Computed values

compound & space group & case & method & remark & result \\
\hline
CuAg3Se2 & Ibam, No. 72 & - & PET-OMAD-S (machine-learned potential) & doubtful: it relaxed to a cell whose proportions differ from the given one's by over 8% & E_form -0.01 eV per atom \\
Mo2NiPt & Pmm2 & - & GGA-PBEsol & - & density of states within about 0.2 eV of the Fermi energy 0.802 states/eV per atom; ⟨vF⟩ 3.338 10⁵ m/s \\
GaNi2S3 & Cm, No. 8 & Imm2-ordered & r2SCAN-L & - & density of states within about 0.4 eV of the Fermi energy 0.858 states/eV per atom \\
Au6CuAl2 & C2/m & +1.2% biaxial strain in the (001) plane & MACE-MPA-0 (machine-learned potential) & - & E(ε) − E(0) 1.319 meV/atom; ⟨σ∥⟩ (tension positive) 1.049 GPa \\